DD-r²SCAN gives an indium-site vacancy in InGaZnO4 (P2/m, no. 10) (cation-ordered structure, In site coordinated by 6 O, average distance 2.19 Å, total magnetic moment 2 μB for q = -1 and 1 μB for q = -2) (remark: one charge is never the lowest (negative U); from an extrapolated curve; such barriers missed their lab check, and real ones can be far lower) an electron capture barrier Eb (classical, CCD, initial charge state q = -1) of 0.12 eV and a classical activation energy for hole capture at charge -2, from the CC diagram of 0.17 eV.